First-principles data

We ran DFT (r2SCAN) on Te-substituted GaSb (F-43m, 3.12% Te occupancy on the Sb site, 5.5×10²⁰ cm⁻³) (ordered neutral dopants, r2SCAN+rVV10 lattice parameters of the pristine host, spin-orbit coupling neglected) (remark: not checked against measurements) and found that its shift on doping of the lowest level into which the conduction band edge splits is -0.101 eV, its spectral weight of the lowest level into which the conduction band edge splits is 83 %, its shift on doping of the second-lowest level into which the conduction band edge splits is 0.084 eV and its spectral weight of the second-lowest level into which the conduction band edge splits is 16 %.
When substitutionally O-doped InAlP2 (P-4m2, 3.12% of P sites, 6.8×10²⁰ cm⁻³) (atomically ordered alloy, neutral dopants on a regular lattice, r2SCAN cell of the dopant-free crystal, SOC off) is calculated with TASK on r²SCAN geometries (remark: not checked against measurements), the shift on doping of the lowest level into which the conduction band edge splits (minority spin) is 0.051 eV, the spectral weight of the lowest level into which the conduction band edge splits (minority spin) is 49 %, the shift on doping of the second-lowest level into which the conduction band edge splits (minority spin) is 0.163 eV and the spectral weight of the second-lowest level into which the conduction band edge splits (minority spin) is 38 %.
When BP:Ge (F-43m, [Ge] = 2.7×10²¹ cm⁻³, 6.25% of the B sublattice) (periodic dopants in charge state q = 0, undoped lattice parameters from r2SCAN, w/o SOC) is calculated with TASK on r²SCAN geometries (remark: not checked against measurements), the shift on doping of the lowest level into which the conduction band edge splits is -0.248 eV, the spectral weight of the lowest level into which the conduction band edge splits is 91 %, the shift on doping of the second-lowest level into which the conduction band edge splits is 0.567 eV and the spectral weight of the second-lowest level into which the conduction band edge splits is 7 %.
When BAs:O (F-43m, [O] = 2.3×10²¹ cm⁻³, 6.25% of the As sublattice) (host at its undoped r2SCAN lattice constants, regularly spaced neutral dopants with local mm2 symmetry, without spin-orbit effects) is calculated with LAK on r²SCAN geometries (remark: not checked against measurements; the conduction band edge is ill-defined), the shift on doping of the lowest level into which the conduction band edge splits (minority spin) is -0.335 eV, the spectral weight of the lowest level into which the conduction band edge splits (minority spin) is 40 %, the shift on doping of the second-lowest level into which the conduction band edge splits (minority spin) is 0.404 eV, the spectral weight of the second-lowest level into which the conduction band edge splits (minority spin) is 10 %, the shift on doping of the third-lowest level into which the conduction band edge splits (minority spin) is 0.619 eV and the spectral weight of the third-lowest level into which the conduction band edge splits (minority spin) is 39 %.